Crystal & Symmetry & Case & Method & Displacement of Au from the lattice site [Å] \\
\hline
wurtzite GaN & P63mc & Au on Ga's site, charge -2 & DFT-r2SCAN & 0.40 \\